formula  system  functional  remark  ΔE_seg of the lowest-energy segregation site vs. the most stable bulk Cu site (negative = favourable) [eV]
S at the Σ7 (111) twist grain boundary in fcc Cu  segregant areal density 0.86 nm^-2  PBEsol  the same calculation in r2SCAN missed its lab check  -0.49